Calculations on GaCoO3 in Pm-3m (on the lattice of InCoO3) with PBEsol yield a mean density of states in a window of roughly ±0.2 eV centred on E$_F$ of 0.713 states/eV per atom, a spin polarization around the Fermi energy of -64.46 % and a highest spin moment of any atom of 1.433 Bohr magnetons.
With rev-vdW-DF2, we obtain for boron nitride in Fmm2, No. 42 (+4.5% biaxial strain in the (010) plane, other dimensions held) a minimum optical phonon frequency ω$_{min}$ at the Γ point (imaginary modes negative) of 749.5 cm-1.